Calculated properties

At the r²SCAN+rVV10 level, a (110) slab of As5Mg2Sn2Tl (P-4) shows a surface energy of 0.8 J/m2.
According to r²SCAN, a (100) slab of AuCd7GaMg23O32 (Cm) (remark: may be polar) has a surface energy of 1.2 J/m2.
According to r²SCAN+rVV10, Al5BiMg3Te9 (P1) has a formation energy of -0.6 eV/atom.
According to r²SCAN+rVV10, As3O6Rb (P-1) has an electron self-trapping energy of 1.09 eV, a depth of the self-trapped electron's level of 3.09 eV and a self-trapping energy of an electron on a metal or metalloid of 1.09 eV.
At the r²SCAN+rVV10 level, La2Sb (I4/mmm) shows a density of 7.14 g/cm³, an energy above competing phases of 153 meV/atom, a cohesive energy of 4.69 eV/atom and a states at Fermi level of 0.87 per eV per atom.
In experiments on MnF2 (tetragonal, P42/mnm), the density is 3.98 g/cm³ (298 K). At the r²SCAN+U level, fluorite-type manganous fluoride shows a density of 4.46 g/cm³ and an energy above competing phases of 27 meV/atom.
According to r²SCAN+U, CaFeNiO9P2 (Pnma) has a volume of 12 Å³/atom.
At the r²SCAN level, H2OZn (P3m1) shows a bulk modulus of 40 GPa.
According to derived from HSE06, and from the study of self-trapping (r²SCAN, with the carrier's self-interaction removed), with any spin-orbit correction, CdZn3(NH2)2F6 (Pmn21) has a calculated band gap, with any spin-orbit shift, less the depth of the self-trapped hole's level of 2.18 eV.
According to r²SCAN, a (100) slab of Al2ScTa (I4/mmm) has a surface energy of 1.7 J/m2.
According to r²SCAN, B6FeV (Pmn2_1) has a shear modulus of 228 GPa and a Young's modulus of 538 GPa.
According to r²SCAN, the (001) surface of Zr3Ni2Si3 (Pnma) (no spin) has a work function of 3.4 eV.
At the r²SCAN+U level, AlMn2O8Sc3 (P2_13) shows a density of 4.07 g/cm³ and an energy above competing phases of 68 meV/atom.
According to r²SCAN, O24SiSr8Ti7 (P4/m) has a formation energy of -3.4 eV/atom.
At the r²SCAN level, the (10-1) surface of La4Sc4AsSe10Br (P1) shows a surface energy of 0.6 J/m2.
At the r²SCAN+U level, AsBi7Ni4O24 (P2/c) shows a volume of 12 Å³/atom.
When La3O7Ta (Cmcm) is measured, the band gap is 4.6 eV (orthorhombic weberite). At the HSE level, weberite-type La3O7Ta (Cmcm) shows a calculated band gap of 5.2 eV.
According to r²SCAN, Ga2GeNb2Si (Pm) has a formation energy of -0.4 eV/atom.
At the r²SCAN+rVV10 level, a (01-1) slab of Be4GdHg14LiSe20 (P1) shows a surface energy of 0.4 J/m2.
At the r²SCAN level, Ag6O8Re2SeTe (P2_1) shows a volume of 20 Å³/atom.
According to r²SCAN, BiMgNbO6 (P-42_1m) has a magnetic moment of 0.0 μB/atom.
According to r²SCAN+rVV10, Na21Sr2O(CN2)11(NH2) (P1) has a hole self-trapping energy of 0.94 eV and a depth of the self-trapped hole's level of 2.20 eV.
At the r²SCAN level, GeO5S (C2/c) shows a volume of 11 Å³/atom.
According to r²SCAN+U+rVV10, F15Mn2Ti2 (P2_1) has a shear modulus of 11 GPa and a Young's modulus of 27 GPa.